Computed values

ordered Hf0.5Zr0.5NbSn(1 0 0) (I4mm), film thickness 4.0 Å | PBEsol+DMFT | calculated bandgap energy: 0.0 eV
LaSc2In3 (P4/mmm), (110) surface, 10.2 Å film | DFT (PBEsol) | calculated bandgap energy: 0.0 eV
BaNiCu2(11-20) (R3m), film thickness 4.2 Å | r2SCAN meta-GGA | calculated bandgap energy: 0.0 eV
LuZnSn2, slab model of the (100) surface, roughly 8 Å in thickness, outermost Lu sites occupied by Sc | HSE06 hybrid DFT | calculated bandgap energy: 0.0 eV
Zr4SiC2P (P-6m2), (11-20) surface, 8.4 Å film | r2SCAN meta-GGA | calculated bandgap energy: 0.0 eV
NbSn2S4Se2 (C2/m), sheet, 2 layers | HSE06+D3(BJ) | calculated bandgap energy: 0.0 eV
Sr2ZrSnO6(0 1 0) (P21/c), film thickness 8.7 Å | HISS | calculated bandgap energy: 5.0 eV
CoPdSi(1 0 0) (P4/nmm), film thickness 14.0 Å | DFT (PBEsol) | calculated bandgap energy: 0.0 eV